Calculated properties

| formula | method | remark | result |
|---|---|---|---|
| Ga0.5625In0.4375As/AlSb0.4375As0.5625 heterojunction, pseudomorphic on InP(001) | HSE06 with spin–orbit coupling | - | band offset CBM(AlAs0.5625Sb0.4375) − CBM(In0.4375Ga0.5625As) 0.804 eV; band offset VBM(In0.4375Ga0.5625As) − VBM(AlAs0.5625Sb0.4375) 0.121 eV; calculated energy gap of Ga0.5625In0.4375As 0.627 eV; calculated energy gap of AlSb0.4375As0.5625 1.553 eV |
| molybdenum (100) grown on AlInN2 (010) [wurtzite (10-10)] | r²SCAN+rVV10 | this method failed a lab check: work of separation | interface separation energy 3.15 J m⁻² |
| cubic hafnium oxide (111) (distorted by relaxation) grown on palladium (111) | r²SCAN+rVV10 | this method missed its lab check | bulk-crystal DC dielectric constant of the film material in the thickness direction 31.9; electronic contribution to the film material's bulk dielectric constant along the normal 4.93 |
| Pm-3m ZrRu(110) on P212121 Ag2GeO3(011) | r²SCAN+rVV10 | - | shortest interatomic distance across the interface 2.02 Å; interfacial dipole energy -0.53 eV |
| P41212 TeO2(101) on Pn-3m SiC2N4(100) | r²SCAN+rVV10 | - | shortest interatomic distance across the interface 1.63 Å |
| P63/mmc Cd(0001) on Imma BaAg2(011) | r²SCAN+rVV10 | - | interface separation energy 1.17 J m⁻²; shortest interatomic distance across the interface 2.80 Å; interfacial contact potential 1.62 eV |
| dizirconium silicide/F-terminated diamond (100) interface | r2SCAN | - | interface energy per unit area -2.01 J m⁻² |
| P63/mmc Ti2GaN(10-11) on Fm-3m CaTe(100) | r²SCAN+rVV10 | this method failed a lab check: work of separation | interface separation energy 0.90 J m⁻² |
| PtTe (0001) grown on rhombohedral gallium oxide (0001) | r²SCAN+rVV10 | this method failed a lab check: work of separation | interface separation energy 0.51 J m⁻² |
| film of lithium niobite (0001) on tantalum pentoxide (100) | r²SCAN+rVV10 with HSE06 band edges | - | band offset VBM(LiNbO2) − VBM(Ta2O5) 4.87 eV; band offset CBM(LiNbO2) − CBM(Ta2O5) 2.54 eV |
| GeAsSe (001) grown on magnesium cyanamide (01-12) | r²SCAN+rVV10 | - | interface separation energy 0.28 J m⁻²; shortest interatomic distance across the interface 3.24 Å; interfacial dipole energy 0.02 eV |
| dinickel silicide/zinc oxide (000-1) interface | r2SCAN | - | interface energy per unit area 1.62 J m⁻² |
| In0.8125Al0.1875As0.125P0.875/In0.625Ga0.375As0.5P0.5 heterojunction, pseudomorphic on InP(001) | HSE06 with spin–orbit coupling | - | band offset CBM(In0.625Ga0.375As0.5P0.5) − CBM(In0.8125Al0.1875As0.125P0.875) -0.309 eV; band offset VBM(In0.8125Al0.1875As0.125P0.875) − VBM(In0.625Ga0.375As0.5P0.5) -0.284 eV; calculated energy gap of In0.8125Al0.1875As0.125P0.875 1.573 eV; calculated energy gap of In0.625Ga0.375As0.5P0.5 0.980 eV |
| amorphous Ti0.6Pr0.4O1.8 on GaN | r²SCAN with hybrid band edges | a learned potential made the glass; this method failed a lab check: barrier for electrons; 4f levels left out | conduction-band offset ΔEc (Ti0.6Pr0.4O1.8 minus GaN) 1.156 eV |
| RuW gate on a-Al2O3 | r2SCAN | a learned potential made the glass | vacuum work function of the separated metal slab 4.340 eV; work per unit area to separate the interface without relaxation 2.148 J m⁻² |
| ScRh/germanium (100) interface | r2SCAN | - | interface energy per unit area 0.68 J m⁻² |